Simulation summary

r2SCAN+rVV10 run on Ru(0001) with no preadsorbed species, band of the C-H stretch of CH2 bonded to C and three Ru (the lower in wavenumber of 2 such; one mode per cell) at the reacting site after the step ZnEt* → Zn* + Et* (earlier: ZnEt2 dissociates at its bond to Et), cell area 1.0 nm² (remark: the product may have lower forms) finished: mean bond distance of the stretching bonds = 1.154 Å, k∥ (Cartesian, interatomic, along the bond) = 17.0 eV/Å²
r2SCAN+rVV10 run on low-cristobalite SiO2(101) (single-silanol coverage: 4.9 nm⁻²), band of the Si-O stretch of OH bonded to Si (the higher in wavenumber of 2 such; one mode per cell) at the reacting site after the step Mg-O-H* + Hf(NMe2)4 → Mg-O-Hf(NMe2)3* + HNMe2 (earlier: MgCp2 binds at O-H and loses Cp as CpH, then H2O replaces the grafted group's Cp with OH, releasing CpH), cell area 1.6 nm² (remark: the product may have lower forms) finished: mean bond distance of the stretching bonds = 1.605 Å, k∥ (Cartesian, interatomic, along the bond) = 29.6 eV/Å²
rev-vdW-DF2 run on bare α-Al2O3(0001), band of the C-H stretch of CH3 bonded to N (the lower in wavenumber of 2 such; 4 modes per cell) at the reacting site after the step SiMe2(NMe2)2 → SiMe2(NMe2)* + NMe2*, 1.4 nm² cell (remark: other bonds also changed, which the equation doesn't show; the product may have lower forms) finished: mean bond distance of the stretching bonds = 1.116 Å
r2SCAN+rVV10 run on β-Si3N4(0001) with 6.0 NH2/nm² and 6.0 NH/nm², band of the N-H stretch of weakly hydrogen-bonded NH2 bonded to Hf and Si (the lower in wavenumber of 2 such; one mode per cell) at the reacting site after the step N-H* + HfI4 → N-HfI3* + HI, cell area 1.5 nm² (remark: the product may have lower forms) finished: mean bond distance of the stretching bonds = 1.027 Å, k∥ (Cartesian, interatomic, along the bond) = 35.6 eV/Å², H···I hydrogen-bond length = 2.54 Å
PBEsol run on Mo(110) with no preadsorbed species, band of the symmetric Mo-C stretch of CH bonded to two C and two Mo (mixed with the Mo-C stretch of CH bonded to two C and Mo; skeletal bend at CH bonded to two C and two Mo; one mode per cell) at the reacting site after the step RuCp2 → Ru(C5H5)* + C5H5*, cell area 1.1 nm² (remark: the product may have lower forms) finished: mean bond distance of the stretching bonds = 2.325 Å
rev-vdW-DF2 run on (2×1)-reconstructed Ge(100) surface with each dimer capped by one SH and one H and all SH on the same side of the row, band of the Hf-N stretch of N bonded to two C and Hf (mixed with the rock of CH3 bonded to N; symmetric N-C stretch of CH3 bonded to N; 2 modes per cell) at the reacting site after the step S-H* + Hf(NMe2)4 → S-Hf(NMe2)3* + HNMe2, cell area 1.3 nm² (remark: the product may have lower forms) finished: mean bond distance of the stretching bonds = 2.017 Å
r2SCAN+rVV10 run on sphalerite-type ZnS(110) with a 2:1 mix of molecular and dissociated (SH + H) H2S, totaling one molecule per surface Zn, band of the less bonded S-H stretch of hydrogen-bonded SH2 bonded to Zn (one mode per cell), cell area 1.2 nm² finished: mean bond distance of the stretching bonds = 1.363 Å, k∥ (Cartesian, interatomic, along the bond) = 21.0 eV/Å², H···S hydrogen-bond length = 2.53 Å
PBEsol run on bare Si(100), with buckled dimers (p(2×2)), band of the Hf-N stretch of N bonded to two C and Hf (mixed with the symmetric Hf-C stretch of CH bonded to two C and Hf; the lower in wavenumber of 2 such; one mode per cell) at the reacting site after the step HfCp(NMe2)3 → Hf(C5H5)(NMe2)2* + NMe2*, 1.2 nm² cell (remark: the product may have lower forms) finished: mean bond distance of the stretching bonds = 2.024 Å
rev-vdW-DF2 run on bare monoclinic HfO2(-111), band of the Mo-Cl stretch of Cl bonded to Mo (one mode per cell) at the reacting site after the step MoCl5 → MoCl4* + Cl*, 1.3 nm² cell (remark: the product may have lower forms) finished: mean bond distance of the stretching bonds = 2.258 Å
rev-vdW-DF2 run on hydroxylated wurtzite ZnO(0001), with 5.6 bridging OH per nm², band of the antisymmetric Si-C stretch of CH3 bonded to Si (mixed with the rock of CH3 bonded to Si; 2 modes per cell) at the reacting site after the step O-H* + SiMe3(NMe2) → O-SiMe3* + HNMe2, 1.1 nm² cell (remark: the slab has an unscreened polarization field; the product may have lower forms) finished: mean bond distance of the stretching bonds = 1.890 Å
r2SCAN+rVV10 run on amorphous InGaZnO4 with 6.9 OH per nm², band of the Hf-O stretch of O bonded to Ga and Hf (mixed with the Ga-O stretch of O bonded to Ga and Hf; one mode per cell) at the reacting site after the step O-H* + HfCl4 → O-HfCl3* + HCl, 1.2 nm² cell (remark: one small patch, and a learned potential made the glass; the product may have lower forms) finished: mean bond distance of the stretching bonds = 1.867 Å, k∥ (Cartesian, interatomic, along the bond) = 29.1 eV/Å², weight of the assigned motion in the band = 55 %
r2SCAN+rVV10 run on Al(111) with no preadsorbed species, band of the Al-F stretch of F bonded to two Al (one mode per cell) at the reacting site after the step MoF6 → MoF5* + F*, cell area 1.1 nm² (remark: the product may have lower forms) finished: mean bond distance of the stretching bonds = 1.829 Å, k∥ (Cartesian, interatomic, along the bond) = 7.3 eV/Å²
PBEsol run on GaN(10-10), with one NH2 on each top Ga and one H on each top N, band of the Hf-N stretch of NH bonded to Ga and Hf (mixed with the Ga-N stretch of NH bonded to Ga and Hf; one mode per cell) at the reacting site after the step N-H* + HfCl4 → N-HfCl3* + HCl, 1.0 nm² cell (remark: the product may have lower forms) finished: mean bond distance of the stretching bonds = 1.948 Å
rev-vdW-DF2 run on hydroxyl-terminated bixbyite In2O3(111) with 3.4 bridging OH groups per square nanometer, band of the antisymmetric Hf-Cl stretch of Cl bonded to Hf (mixed with the antisymmetric In-O stretch of OH bonded to three In; the lower in wavenumber of 2 such; one mode per cell) at the reacting site after the step O-H* + HfCl4 → O-HfCl3* + HCl, cell area 1.8 nm² (remark: the product may have lower forms) finished: mean bond distance of the stretching bonds = 2.435 Å
r2SCAN+rVV10 run on Co(0001) with no preadsorbed species, band of the symmetric Co-O stretch of O bonded to two Co and Mo (one mode per cell) at the reacting site after the step MoO2Cl2 → MoO2Cl* + Cl*, cell area 0.8 nm² (remark: the product may have lower forms) finished: mean bond distance of the stretching bonds = 2.058 Å, k∥ (Cartesian, interatomic, along the bond) = 2.8 eV/Å², weight of the assigned motion in the band = 68 %